Simulation summary

Within r²SCAN, InAlP₂ (P-4m2) with 6.25% of the P sites occupied by Se (1.4×10²¹ cm⁻³) (neutral dopants arranged periodically in an ordered alloy, cell fixed to the undoped r2SCAN cell) (remark: the same calculation in HSE06 missed its lab check) is found to have a [m_opt(SOC) − m_opt(no SOC)]/m_opt(no SOC) for the rigid-band pristine host with the same number of electrons of 1 %.

La-substituted cubic SrTiO₃ (Pm-3m) ([La] = 6.2×10²⁰ cm⁻³, 3.7% of Sr sites) (neutral dopants arranged periodically, cell fixed to the undoped r2SCAN cell) was studied in r²SCAN (remark: the same calculation in HSE06 missed its lab check; forms that distort the whole host were lower), where its [m_opt(SOC) − m_opt(no SOC)]/m_opt(no SOC) for the rigid-band pristine host with the same number of electrons equals 2 %.

germanium (space group Fd-3m) substitutionally doped with cadmium to 6.8×10²⁰ atoms/cm³ (1.56 atomic percent) (periodic array of neutral dopants, at the undoped r2SCAN lattice, conduction band edge taken at L) was studied in r²SCAN (remark: the same calculation in HSE06 missed its lab check), where its relative spin-orbit correction to the hole conductivity mass (host bands held rigid, equal hole density) equals 9 %.

heavily doped SiGe (F-43m) with 3.12% substitution of Si by V ([V] = 7.3×10²⁰ cm⁻³) (neutral dopants arranged periodically in an ordered alloy, cell fixed to the undoped r2SCAN cell) was studied in r²SCAN (remark: the same calculation in HSE06 missed its lab check), where its relative spin-orbit correction to the hole conductivity mass (host bands held rigid, equal hole density) equals 8 %.

Within r2SCAN on r2SCAN+rVV10 geometries, 2H-MoTe2 (P63/mmc) with V on 2% of the Mo sites (2.6×10²⁰ cm⁻³) (bulk layered crystal, periodic array of neutral dopants, at the undoped r2SCAN+rVV10 lattice) (remark: the same calculation in HSE06 missed its lab check) is found to have a relative spin-orbit correction to the hole conductivity mass (host bands held rigid, equal hole density) of -10 %.

Within r²SCAN, α-Ga2O3 (R-3c) with F on 1.04% of the O sites (6.5×10²⁰ cm⁻³) (periodic array of neutral dopants, at the undoped r2SCAN lattice) (remark: the same calculation in HSE06 missed its lab check) is found to have a [m_opt(SOC) − m_opt(no SOC)]/m_opt(no SOC) for the rigid-band pristine host with the same number of electrons of 0.0 %.

Within r²SCAN, AlSb (F-43m) at 6.25% Cd occupancy of the Al site (1.1×10²¹ Cd atoms per cm³) (neutral dopants in a periodic supercell, undoped r2SCAN+rVV10 lattice parameters) (remark: the same calculation in HSE06 missed its lab check) is found to have a relative spin-orbit correction to the hole conductivity mass (host bands held rigid, equal hole density) of 28 %.

Within r²SCAN, Br-substituted cubic ZnS (F-43m) ([Br] = 4.0×10²⁰ cm⁻³, 1.56% of S sites) (neutral dopants arranged periodically, cell fixed to the undoped r2SCAN cell) (remark: the same calculation in HSE06 missed its lab check) is found to have a [m_opt(SOC) − m_opt(no SOC)]/m_opt(no SOC) for the rigid-band pristine host with the same number of electrons of 0.0 %.

Within r²SCAN, heavily doped GaSb (F-43m) with 3.12% substitution of Sb by Si ([Si] = 5.5×10²⁰ cm⁻³) (neutral dopants in a periodic supercell, undoped r2SCAN+rVV10 lattice parameters) (remark: the same calculation in HSE06 missed its lab check) is found to have a relative spin-orbit correction to the hole conductivity mass (host bands held rigid, equal hole density) of 27 %.